Simulation summary

Crystal, Space group, System, Theory, Remark, E_surf [J/m^2]
TiBe8Sn7As12P4, P1, (021) surface, DFT-r2SCAN, -, 0.9
Sr3Ga2O6, #148, (3-1-21) surface, r²SCAN+rVV10, may be polar, 1.2
Ca5B3N6, #229, (100) surface, DFT-r2SCAN, -, 0.6
CdSnO3, #62, (120) surface, DFT-r2SCAN, -, 1.4
wittichenite (BiCu3S3), -, (101) surface, DFT-r2SCAN, perhaps lowered by a distortion, 0.4
wurtzite-derived Mg2PN3, -, (100) surface, r²SCAN+rVV10, -, 1.7
LiSnSbSe3, #14, (110) surface, r²SCAN+rVV10, -, 0.3
Gd2Al3, #43, (151) surface, DFT-r2SCAN, -, 1.2
NbAs, #187, (11-22) surface, DFT-r2SCAN, -, 2.0
Ti3MoGa2, P-3m1, (11-20) surface, DFT-r2SCAN, -, 2.2
ScTaN2, #194, (10-10) surface, r²SCAN+rVV10, -, 2.8
Y2NiGaSn5, #38, "(111) surface, no spin", DFT-r2SCAN, -, 0.9